{"compound": "Si vacancy with added 3 H near the interface of SiO2 on the polar faces of 4H-SiC", "system": "0.7 Å into the 4H-SiC from interface 1, the Si face, (0001), of 4H-SiC against SiO2", "method": "DFT-HSE06", "remark": "one site in one model; this method missed its lab check", "isotropic C-13 hyperfine coupling of the atom with the most spin (charge state 0) [MHz]": 93.5}